(310)-oriented tetragonal Fe8Ga surface [I4/mmm, tetragonal] / r²SCAN / surface formation energy: 2.32 J/m²
Hg8Cd7PdO16 [P-1] / HSE06 / magnetic moment per atom: 0.00 μB per atom
cubic PdAs3 [Im-3, cubic] / PBEsol / atomic volume: 20.1 Å³ per atom
monoclinic KPb2BiSe2S2 [C2/m, monoclinic] / r²SCAN+rVV10 / ΔEf: -0.79 eV/atom
tetragonal LiBiNi30O32 [P4/mmm, tetragonal] / r²SCAN+U / bulk modulus B0: 201 GPa
rhombohedral LiCa2Ni2 [R-3m, rhombohedral] / r²SCAN / energy relative to competing phases: 38 meV atom⁻¹ / N(EF): 0.61 per eV per atom
(100)-oriented cubic CaRhH3 surface [Pm-3m, cubic], same facet, different termination / r²SCAN / surface formation energy: 1.44 J/m²
orthorhombic WRe5Ga6Si6 [Pmm2, orthorhombic] / r²SCAN / ΔEf: -0.25 eV/atom
tetragonal BeSiP2 [I-42d, tetragonal] / HSE06+D3 / ΔEf: -0.45 eV/atom
orthorhombic BaCd4Al12Se9S12 [Cmm2, orthorhombic], neutral cadmium monovacancy (V_Cd), Cd-rich chemical potentials / r²SCAN+rVV10 / ΔEf: 0.77 eV
rhombohedral AuGeAsTe [R3m, rhombohedral] / r²SCAN+rVV10 / magnetic moment per atom: 0.00 μB per atom
orthorhombic MgSnO3 [Pnma, orthorhombic] / HSE06 / magnetic moment per atom: 0.00 μB per atom
hexagonal Nb6In3C4 [P-6m2, hexagonal] / r²SCAN / energy relative to competing phases: 1 meV atom⁻¹ / N(EF): 0.36 per eV per atom
tetragonal BaScSn [P4/nmm, tetragonal] / r²SCAN+rVV10 / modulus of rigidity: 20 GPa / Young's modulus (Y): 50 GPa
rhombohedral Cu3Zr8N12 [R-3m, rhombohedral] / r²SCAN (remark: the magnetic order is undecided) / magnetic moment per atom: 0.04 μB per atom
triclinic CsTa8Te12 [P-1, triclinic] / vdW-DF-cx / magnetic moment per atom: 0.00 μB per atom